First-principles data

## Ti5MnIr6 (Immm)
GGA-PBEsol results
DOS within ~0.4 eV of EF: 0.602 states/eV per atom
near-EF spin polarization: -5.77 %
largest local magnetic moment (spin contribution): 2.115 Bohr magnetons

## La2Ir2Cu (No. 12), Ba on the La site, substituted fraction x = 1/12
r2SCAN+SOC results
DOS within ~0.4 eV of EF: 0.571 states/eV per atom